| Formula | System | Theory | Remark | Activation barrier relative to the adsorbed reactant [eV] |
|---|---|---|---|---|
| reaction Ti(C6H6)2* → Ti(cyclo[CCHCHCHCHCH])(C6H6)* + H* on Si-terminated C54-TiSi2(111) precovered with 1.7 C6H6 per nm² | 1.82 nm² of surface per periodic cell | RPBE//rev-vdW-DF2 | the barrier may be too low, as DFT didn't follow the whole path; the reactant is unbound in this method, so this means little | 0.97 |